Within HSE06+D3, orthorhombic Ag2BiSbS2Cl4 (Amm2, No. 38) is found to have a theoretical minimum direct energy gap of 1.903 eV and a median energy of optical transitions of 6.063 eV.
Within hybrid DFT (HSE06), orthorhombic Al3PAs2 (Immm, No. 71) is found to have an E_form of -0.3 eV/atom.
Within PBEsol+DMFT, cubic Ni2GeS4 (Fd-3m, No. 227) (+3% equibiaxial strain in (001)) is found to have a largest long-lived d-shell local moment in the paramagnetic state of 0.533 μB, an instantaneous d-shell moment (maximum over sites) of 1.173 μB and a mass enhancement m*/m of 1.984.
tetragonal intermetallic Ta2Pd (I4/mcm, No. 140) was studied in SOGGA, where its frequency of the lowest Γ-point optical mode (negative values denote imaginary frequencies) equals 68.11 cm^-1.
Within DFT (r2SCAN), rhombohedral In2Ga2Al3Sb7 (indium gallium aluminum antimonide) (R3m, No. 160) is found to have a cell volume per atom of 31 Å^3/atom.
Within DFT (r2SCAN), tetragonal intermetallic Ni8Al (I4/mmm, No. 139) is found to have a DOS near E_F (about ±0.2 eV) of 0.927 states/eV per atom, an electron spin polarization in an energy window around E_F of -60.30 %, a Voigt–Reuss–Hill shear modulus of 100.5 GPa, a Hill-averaged Young's modulus of 259.9 GPa, an elastic stiffness coefficient c11 of 376.8 GPa and an elastic stiffness coefficient c12 of 81.92 GPa.
CuAg2O (C2/m) was studied in DFT (LDA) (remark: doubtful: it includes the strain energy of another functional's geometry), where its E_form equals -0.2 eV/atom.
PtPd2Au (P4/mmm) (+2% biaxial strain in the (001) plane) was studied in rMS-RPBEl, where its DOS near E_F (about ±0.2 eV) equals 1.400 states/eV per atom, its average electron speed at the Fermi level equals 2.813 10⁵ m/s and its direction-averaged in-plane stress σ_ip (positive for tension) equals 2.327 GPa.
triclinic Se2S (P1, No. 1) (-2.4% equibiaxial strain in (001)) was studied in rev-vdW-DF2, where its hole conductivity effective mass (directional harmonic mean) equals 0.592 m_0, its strain energy E_s equals 2.345 meV/atom and its direction-averaged in-plane stress σ_ip (positive for tension) equals -0.498 GPa.
Within vdW-DF-C09, Ba2SrSn3O9 (Cmmm) is found to have a CBM effective mass of 0.12 m_0.
trigonal Pd2AuTe6 (palladium gold telluride) (P-31m, No. 162) (+1.2% equibiaxial strain in (0001)) was studied in hybrid DFT (HSE06), where its DOS near E_F (about ±0.2 eV) equals 0.454 states/eV per atom.
monoclinic HfZrTiSe6 (hafnium zirconium titanium selenide) (Cm, No. 8) (uniaxial strain ∥ [100]: -1%) was studied in HSE06+D3, where its cell length a equals 18.93 Å, its cell parameter along the b axis equals 3.700 Å, its lattice parameter c equals 6.258 Å, its ρ equals 5.995 g/cm³, its mean nearest-neighbour distance equals 2.597 Å and its d_min(Zr–first shell) equals 2.646 Å.